Calculations on antimony at the germanium position (4-fold site) in tetragonal IrBaGe$_{3}$ [I4mm] (substitution level 1/15) with GGA-PBEsol yield a density of states within about 0.4 eV of the Fermi level of 0.358 states/eV per atom.
Calculations on the (010) surface of NiAuZn3 [P21/m] (5.5 Å film) with GGA-PBEsol (remark: doubtful) yield a density of states within about 0.2 eV of the Fermi level of 0.370 states/eV per atom.
With GGA-PBEsol, we obtain for a (10-10)-oriented trigonal AgMgCl$_{3}$ surface [P-31m] (slab thickness = 11.4 Å) an electron affinity of 4.05 eV.
Calculations on a neutral Cu-on-Al antisite (site 2 of 4) in Rh2CuAgAl8 [P-1] (24-atom cell, from the pure elements) with HSE06 (remark: doubtful: it includes the strain energy of another functional's geometry) yield a formation energy of -0.36 eV.
With r²SCAN, we obtain for tetragonal Al$_{6}$AgCa [P4/mmm] a density of states within about 0.4 eV of the Fermi level of 0.226 states/eV per atom.
With GGA-PBEsol, we obtain for a (100)-oriented tetragonal Ag$_{2}$Pd$_{5}$La surface [I4/mmm] (slab thickness = 8.3 Å) a surface energy of 1.41 J/m².
With HSE06, we obtain for a neutral missing germanium atom (site 3 of 7) in rhombohedral Ge$_{11}$Si [R3] (48-atom simulation cell, Si-rich chemical potentials) (remark: doubtful: it includes the strain energy of another functional's geometry) a formation energy of 3.37 eV.
Calculations on Bi substituting for Sb in Ga4SnSb2Se [I-42m] (1 in 10) with N12 yield a theoretical gap between filled and empty levels of 0.112 eV.
Calculations on a (11-20)-oriented hexagonal AuSrAs surface [P-6m2] (slab thickness = 6.7 Å) with r²SCAN yield a work function of 3.90 eV.
With r²SCAN, we obtain for neutral antisite rhodium on the manganese sublattice in tetragonal RhMnHf$_{2}$ [P4/mmm] (cell size N$_{atoms}$ = 32) a density of states within about 0.4 eV of the Fermi level of 0.419 states/eV per atom.
Calculations on tetragonal Pd$_{2}$CoFeAs$_{2}$ [P-4m2] with AM05 yield a density of states within about 0.4 eV of the Fermi level of 0.923 states/eV per atom, a spin polarisation near the Fermi level of -37.89 % and a largest spin moment on one atom of 0.877 μB.
Calculations on trigonal SnAlBaH [P3m1] with r²SCAN yield an electron effective mass of 0.35 electron masses.